{"formula": "Al₃Hf₄C₆", "sg": "P6₃/mmc, No. 194", "xc": "DFT-r2SCAN", "elastic stiffness constant C11 [GPa]": 465, "elastic stiffness constant C12 [GPa]": 120, "elastic stiffness constant C13 [GPa]": 95.9, "elastic stiffness constant C33 [GPa]": 405, "elastic stiffness constant C44 [GPa]": 189}
{"formula": "Nb₄Sr₃O₁₂", "sg": "Im3̄, No. 204", "xc": "DFT-r2SCAN", "elastic stiffness constant C11 [GPa]": 369, "elastic stiffness constant C12 [GPa]": 92.6, "elastic stiffness constant C44 [GPa]": 87.4}
{"formula": "CdCa₄Te₅", "sg": "R3̄m, No. 166", "xc": "r2SCAN+rVV10", "volume [Å^3/atom]": 31}
{"formula": "Cu4MgGa2Al2O4(AsO4)4", "sg": "P1", "xc": "r2SCAN+U", "2p orbital population per O atom (occupied states)": 5.1, "DOS-weighted average of E − E_F over occupied O 2p states [eV]": -5.13}
{"formula": "MnLiRb₂H₆", "sg": "P3̄m1, No. 164", "xc": "r2SCAN shifted to the HSE06 gap", "energy at which direct absorption first reaches 1 per micrometre [eV]": 2.96, "calculated blueshift of the absorption onset from the bandgap [eV]": 0.11, "energy at which direct absorption first reaches 10 per micrometre [eV]": 5.93, "absorption coefficient at 589 nm from direct transitions [per μm]": 0.00, "photovoltaic efficiency limit of a 0.5 μm film from direct optical transitions [%]": 2.8}
{"formula": "In2(C2O4)(SeO3)2·4H2O", "sg": "P-1", "xc": "r2SCAN+rVV10", "E above hull [meV/atom]": 37, "cohesion energy [eV/atom]": 4.24, "density ρ [g/cm^3]": 3.63}
{"formula": "SnAg₃Mg₃", "sg": "P6₃/m, No. 176", "xc": "DFT-r2SCAN", "closest Mg–Ag contact distance [Å]": 2.83, "closest Mg–Sn contact distance [Å]": 3.05}
{"formula": "Zn₃PdZr₃", "sg": "Imm2, No. 44", "xc": "DFT-r2SCAN", "total magnetic moment per atom [μB/atom]": 0.2}
{"formula": "Sn₂SeCl₂", "sg": "R3̄m, No. 166", "xc": "r2SCAN+rVV10", "heat of formation [eV/atom]": -0.8}
{"formula": "RhNi₂Sr", "sg": "Pmmn, No. 59", "xc": "DFT-r2SCAN", "magnitude of C_Q(Ni) [MHz]": 9.00, "highest Ni NQR frequency [MHz]": 4.56, "main component V_zz of the EFG tensor at Rh [×10²¹ V/m²]": -1.47, "asymmetry parameter η of the Rh EFG tensor": 0.87}
{"formula": "Sr6Ni5O15", "sg": "R32", "xc": "r2SCAN+U", "Curie–Weiss temperature [K]": -2.8}
{"formula": "Pt₉FeMg₂", "sg": "P4/mmm, No. 123", "xc": "DFT-r2SCAN", "iron 3d density of states at the Fermi energy per eV per iron atom": 0.38, "platinum 5d density of states at the Fermi energy per eV per platinum atom": 0.83}
{"formula": "YCa₄S₅", "sg": "I4/mmm, No. 139", "xc": "DFT-r2SCAN", "product of resistivity and electron mean free path along the least favourable axis [×10⁻¹⁶ Ω m²]": 293}
{"formula": "Ni₆OF₁₁", "sg": "P1, No. 1", "xc": "r2SCAN+U", "largest sphere-integrated spin magnetic moment [μB]": 1.79}
{"formula": "In₂CeCsCl₆", "sg": "R3, No. 146", "xc": "r2SCAN+U", "fully spin-polarised energy range at the top of the valence band [eV]": 0.55, "E_CBM(opposite spin) − E_CBM [eV]": 0.82}
{"formula": "InRuCa₂N", "sg": "P4/mmm, No. 123", "case": "99Ru Mössbauer spectrum", "xc": "DFT-r2SCAN", "Ru isomer shift relative to Ru metal [mm/s]": -0.14, "nuclear quadrupole coupling constant of ruthenium [mm/s]": -1.13, "main component V_zz of the EFG tensor at Ru [×10²¹ V/m²]": -14.6, "asymmetry parameter η of the Ru EFG tensor": 0.00}
{"formula": "NiCaSr", "sg": "P2₁/m, No. 11", "xc": "r2SCAN+rVV10", "3d orbital population per Ni atom (occupied states)": 9.1, "DOS-weighted average of E − E_F over occupied Ni 3d states [eV]": -1.74}
{"formula": "Pd₂Sr₃O₆", "sg": "C2/c, No. 15", "xc": "DFT-r2SCAN", "closest Pd–O contact distance [Å]": 2.01, "closest Sr–O contact distance [Å]": 2.45}
{"formula": "CuY₄Se₃", "sg": "Cmmm, No. 65", "xc": "DFT-r2SCAN", "volume [Å^3/atom]": 24}
{"formula": "In₂AgSr", "sg": "Cmcm, No. 63", "xc": "DFT-r2SCAN", "main component V_zz of the EFG tensor at In [×10²¹ V/m²]": 6.94, "asymmetry parameter η of the In EFG tensor": 0.86, "magnitude of C_Q(In) [MHz]": 130, "highest In NQR frequency [MHz]": 20.2}
{"formula": "Am₂CrO₄", "sg": "I4/mmm, No. 139", "xc": "r2SCAN+U", "3d orbital population per Cr atom (occupied states)": 4.1, "DOS-weighted average of E − E_F over occupied Cr 3d states [eV]": -4.01, "6d orbital population per Am atom (occupied states)": 1.1, "DOS-weighted average of E − E_F over occupied Am 6d states [eV]": -4.93, "5f orbital population per Am atom (occupied states)": 6.5, "DOS-weighted average of E − E_F over occupied Am 5f states [eV]": -0.55}
{"formula": "IrAsP", "sg": "P2₁/c, No. 14", "xc": "DFT-r2SCAN", "elastic stiffness constant C44 [GPa]": 114, "elastic stiffness constant C55 [GPa]": 109, "elastic stiffness constant C66 [GPa]": 132, "elastic stiffness constant C15 [GPa]": 18.1, "elastic stiffness constant C25 [GPa]": -22.0, "elastic stiffness constant C35 [GPa]": -29.0}
{"formula": "InAgCa₂", "sg": "Fm3̄m, No. 225", "xc": "DFT-r2SCAN", "bare intraband plasma frequency ħω_p [eV]": 5.45, "first (lowest) plasmon energy [eV]": 10.47, "plasmonic quality factor −ε_1/ε_2 at 633 nm": 0.42, "total solar absorptance of an opaque surface [%]": 34, "luminous transmittance T_lum for a 10 nm thin film [%]": 49, "mean interband ε″ (800–2500 nm)": 17}
{"formula": "Zr2AuGa", "sg": "P4/mmm", "xc": "DFT-r2SCAN", "plasma energy ħω_p [eV]": 5.00, "v_F,rms [×10⁵ m/s]": 4.46, "ρλ [×10⁻¹⁶ Ω m²]": 9.51, "plasma frequency along the direction where it is lowest [eV]": 3.80, "maximum plasma frequency [eV]": 5.50, "resistivity × MFP along the best axis [×10⁻¹⁶ Ω m²]": 7.77}
{"formula": "Tl₅Sb₂Br₁₂", "sg": "C2/m, No. 12", "xc": "r2SCAN+rVV10", "6s orbital population per Tl atom (occupied states)": 1.9, "centre of gravity of the occupied Tl 6s states with respect to the top of the valence band [eV]": -4.35, "6p orbital population per Tl atom (occupied states)": 0.9, "5s orbital population per Sb atom (occupied states)": 2.0, "centre of gravity of the occupied Sb 5s states with respect to the top of the valence band [eV]": -8.56, "5p orbital population per Sb atom (occupied states)": 2.1}
{"formula": "C3H3N3O2", "sg": "P21/c", "xc": "r2SCAN+SOC", "valence-band spin splitting [meV]": 0.00, "VB spin-splitting coefficient α [eV Å]": 0.00, "CB spin splitting [meV]": 0.00, "CB spin-splitting coefficient α [eV Å]": 0.00}
{"formula": "CdHgAgY", "sg": "F4̄3m, No. 216", "xc": "DFT-r2SCAN", "average QTAIM atomic volume of Y [Å3]": 15.8, "average QTAIM atomic volume of Ag [Å3]": 23.3, "average QTAIM atomic volume of Hg [Å3]": 26.7, "average QTAIM atomic volume of Cd [Å3]": 20.9}
{"formula": "CuPd₂Sr₆", "sg": "C2/m, No. 12", "xc": "r2SCAN+rVV10", "heat of formation [eV/atom]": -0.2}
{"formula": "MgPd5Au6", "sg": "Cmmm", "xc": "DFT-r2SCAN", "volume [Å^3/atom]": 16}
{"formula": "Pb₃Na₂Cl₈", "sg": "C2/m, No. 12", "xc": "r2SCAN+SOC", "SOC-corrected r2SCAN band gap [eV]": 3.33}
{"formula": "Ac₂CeRb₃S₆", "sg": "C2/m, No. 12", "xc": "r2SCAN+rVV10 shifted to the HSE06 gap", "refractive index in the long-wavelength limit": 1.94, "electronic dielectric constant": 3.77, "optical constant n at 589 nm": 1.99, "long-wavelength birefringence": 0.075, "Δn at 589 nm": 0.085, "Abbe number V_d": 30}
{"formula": "ThCuSrSe₄", "sg": "P2₁/m, No. 11", "xc": "r2SCAN+rVV10", "strontium 4d density of states at the Fermi energy per eV per strontium atom": 0.006, "copper 3d density of states at the Fermi energy per eV per copper atom": 0.064, "thorium 6d density of states at the Fermi energy per eV per thorium atom": 0.017, "thorium 5f density of states at the Fermi energy per eV per thorium atom": 0.047, "selenium 4p density of states at the Fermi energy per eV per selenium atom": 0.093}